{"compound": "an SnS-type monolayer of SiGeSe2 (Si and Se above, Ge and Se below)", "system": "relaxed from a polar start", "method": "r2SCAN+rVV10", "remark": "not checked against measurements; another form is lower than the polar one", "shortest Ge–Se bond length for 5-coordinate Ge [angstrom]": 2.53, "distance from 5-coordinate Ge to its farthest Se neighbor [angstrom]": 3.53, "shortest Si–Se bond length for 5-coordinate Si [angstrom]": 2.45, "distance from 5-coordinate Si to its farthest Se neighbor [angstrom]": 3.61}